First-principles data

r2SCAN+rVV10, with faces that a learned potential relaxed and DFT didn't run on trigonal LiGe4Se (space group No. 164) finished: formation energy of a 5 nm particle, from slabs that a learned potential relaxed and DFT didn't = -0.250 eV per atom
r2SCAN, with faces that a learned potential relaxed and DFT didn't run on tetragonal Sr3AlHO4 (space group No. 140), face: (0 0 1) finished: formation energy of a 5 nm particle, from slabs that a learned potential relaxed and DFT didn't = -2.642 eV per atom
r2SCAN+rVV10, with faces that a learned potential relaxed and DFT didn't run on Ta3AlC2 MAX phase, face: (0 0 1) finished: formation energy of a 5 nm particle, from slabs that a learned potential relaxed and DFT didn't = -0.375 eV per atom
r2SCAN+rVV10, with faces that a learned potential relaxed and DFT didn't run on trigonal HfTa3Sn2C3 (space group No. 156) finished: formation energy of a 5 nm particle, from slabs that a learned potential relaxed and DFT didn't = -0.433 eV per atom
r2SCAN, with faces that a learned potential relaxed and DFT didn't run on tetragonal KGa2TiSbO8 (space group No. 84) finished: formation energy of a 5 nm particle, from slabs that a learned potential relaxed and DFT didn't = -2.151 eV per atom
r2SCAN+U, with faces that a learned potential relaxed and DFT didn't run on cubic Li3CuF6 (space group No. 206) finished: formation energy of a 5 nm particle, from slabs that a learned potential relaxed and DFT didn't = -2.518 eV per atom
r2SCAN, with faces that a learned potential relaxed and DFT didn't run on CrB-type yttrium monosilicide (space group No. 63) finished: formation energy of a 5 nm particle, from slabs that a learned potential relaxed and DFT didn't = -0.650 eV per atom
r2SCAN, with faces that a learned potential relaxed and DFT didn't run on orthorhombic KNaCaTaAs3 (space group No. 62) finished: formation energy of a 5 nm particle, from slabs that a learned potential relaxed and DFT didn't = -0.635 eV per atom
PBEsol, with faces that a learned potential relaxed and DFT didn't run on orthorhombic Zr5TiGeN2Te (space group No. 59) finished: formation energy of a 5 nm particle, from slabs that a learned potential relaxed and DFT didn't = -1.011 eV per atom
r2SCAN, with faces that a learned potential relaxed and DFT didn't run on tetragonal Ta5WSb2 (space group No. 123), face: (0 0 1) finished: formation energy of a 5 nm particle, from slabs that a learned potential relaxed and DFT didn't = 0.289 eV per atom
r2SCAN+rVV10, with faces that a learned potential relaxed and DFT didn't run on fcc lanthanum finished: formation energy of a 5 nm particle, from slabs that a learned potential relaxed and DFT didn't = 0.269 eV per atom
r2SCAN+rVV10, with faces that a learned potential relaxed and DFT didn't run on Sr6Zn3Ga2Sn2Se16 (space group I213) finished: formation energy of a 5 nm particle, from slabs that a learned potential relaxed and DFT didn't = -1.229 eV per atom